First-principles data

Crystal; Symmetry; Case; Functional; Modulus of rigidity (G) [GPa]; Young's modulus E [GPa]; experiment
LaRh2In; Fm-3m; -; PBE; 16.3; 47; -
HgCmF5; P6_3/mmc; -; r2SCAN; 32; 87; -
MgCuGe; P4/nmm; -; PBE; 33; 87; -
titanium mononitride; -; -; r2SCAN; 202.3; 495; shear modulus = 173 GPa (Brillouin scattering), Young's modulus = 450 GPa (298 K)
EuPdBi; P6_3mc; -; r2SCAN; 24; 65; -
Ni3Sn-type Mg0.75Cd0.25; -; -; r2SCAN; 25.7; 65; -
thallous chloride; P2_13; -; r2SCAN+rVV10; 3; 8; TlCl (Pm-3m): shear modulus = 9 GPa, Young's modulus = 25 GPa
LaCuZn; P63/mmc; no spin; r2SCAN; 15; 41; -